{"compound": "monoclinic Br2 I4 Ir1 Li1 Rb2", "space_group": "C2/m, No. 12", "method": "DFT (r2SCAN)", "average bond length from Br to its 2 closest atoms [Å]": 2.545, "average bond length from I to its 2 closest atoms [Å]": 2.863}
{"compound": "triclinic Br3 Cl2 I1 Sc2", "space_group": "P1, No. 1", "method": "HSE06+D3", "average bond length from Br to its 2 closest atoms [Å]": 2.653}
{"compound": "Hf2Se4IBr3", "space_group": "P1", "method": "r2SCAN+D3(BJ)", "average bond length from Br to its 2 closest atoms [Å]": 2.762}
{"compound": "monoclinic Br1 F2 Ge2 I1", "space_group": "Cc, No. 9", "method": "r2SCAN+rVV10", "average bond length from Br to its 2 closest atoms [Å]": 2.658, "average bond length from I to its 2 closest atoms [Å]": 2.855}
{"compound": "monoclinic Br1 F4 Ge4 I3", "space_group": "Cm, No. 8", "method": "r2SCAN+rVV10", "average bond length from Br to its 2 closest atoms [Å]": 2.665, "average bond length from I to its 2 closest atoms [Å]": 2.852}
{"compound": "orthorhombic At3 Br1 Hf4 N4", "space_group": "Fmm2, No. 42", "method": "r2SCAN+D3(BJ)", "average bond length from Br to its 2 closest atoms [Å]": 2.757}
{"compound": "monoclinic Br2 Cl1 Sc1", "space_group": "C2/m, No. 12", "method": "HSE06+D3", "average bond length from Br to its 2 closest atoms [Å]": 2.647}
{"compound": "triclinic Br1 Cl2 In1", "space_group": "P1, No. 1", "method": "HSE06+D3", "average bond length from Br to its 2 closest atoms [Å]": 2.664}
{"compound": "triclinic Br1 Cd1 Cl5 K1 Sb1", "space_group": "P1, No. 1", "method": "DFT (r2SCAN)", "average bond length from Br to its 2 closest atoms [Å]": 2.794}
{"compound": "monoclinic Br2 Cl1 Rh1", "space_group": "C2/m, No. 12", "method": "HSE06+D3", "average bond length from Br to its 2 closest atoms [Å]": 2.466}
{"compound": "triclinic Br3 Cl2 I1 Rh2", "space_group": "P1, No. 1", "method": "HSE06+D3", "average bond length from Br to its 2 closest atoms [Å]": 2.478}
{"compound": "monoclinic Br4 Cl1 Fr2 Na3", "space_group": "C2/m, No. 12", "method": "DFT (r2SCAN)", "average bond length from Br to its 2 closest atoms [Å]": 2.944, "average bond length from Cl to its 2 closest atoms [Å]": 2.761}
{"compound": "monoclinic Br1 I5 K2 Li1 Sc1", "space_group": "Cm, No. 8", "method": "DFT (r2SCAN)", "average bond length from Br to its 2 closest atoms [Å]": 2.680, "average bond length from I to its 2 closest atoms [Å]": 2.956}
{"compound": "orthorhombic Br3 Cl3 Cs2 In1 Na1", "space_group": "Fmm2, No. 42", "method": "DFT (r2SCAN)", "average bond length from Br to its 2 closest atoms [Å]": 2.797}
{"compound": "VH4O2Br2", "space_group": "C2/m", "method": "DFT (PBEsol)", "remark": "not the ground state", "average bond length from Br to its 2 closest atoms [Å]": 2.292}
{"compound": "monoclinic Br3 F4 Ge4 I1", "space_group": "Cm, No. 8", "method": "r2SCAN+rVV10", "average bond length from Br to its 2 closest atoms [Å]": 2.662, "average bond length from I to its 2 closest atoms [Å]": 2.846}
{"compound": "Hf2Se4BrCl3", "space_group": "P1", "method": "r2SCAN+D3(BJ)", "average bond length from Br to its 2 closest atoms [Å]": 2.739}
{"compound": "La2I5Br", "space_group": "Amm2", "method": "r2SCAN+D3(BJ)", "average bond length from Br to its 2 closest atoms [Å]": 2.974}